Crystal & Method & Remark & Work function at 1/4 ML relative to the clean surface [eV] \\
\hline
nickel (111) surface with adsorbed O atoms & r2SCAN & may be unconverged & 0.89 \\